Within PET-OMat-S (machine-learned potential), hexagonal BaZnGe (P-6m2) is found to have an elastic tensor component C44 of 21.30 GPa, a ν_VRH of 0.237, a polycrystalline longitudinal sound velocity of 3.632 km s⁻¹, an isotropic aggregate VS of 2.132 km s⁻¹ and a Debye characteristic temperature from elastic data of 230.8 K.